Calculated properties

| compound | symmetry | system | theory | remark | substitution energy [eV] |
|---|---|---|---|---|---|
| K$_{2}$O$_{6}$BrCl | R3m | substitutional I impurity at the Cl site, 1 in 4 | BLYP | doubtful: it includes the strain energy of another functional's geometry | -1.37 |